DFT results

crystal; theory; activation energy from the adsorbed reactant [eV]
the reaction MoO2(CH3)Br* → MoO2Br* + CH3* on Mo(110); RPBE//rev-vdW-DF2; 0.41